Simulation summary

Task: estimate the r²SCAN result for GdPdSb [P63mc].
Answer: energy released on N2 uptake 1.64 eV per molecule and gravimetric N2 uptake in the first step 3.6 %

Q: What does r²SCAN give for GdAu2Si2 [I4/mmm]?
A: The energy released on N2 uptake is 4.25 eV per molecule and the gravimetric N2 uptake in the first step is 4.6 %.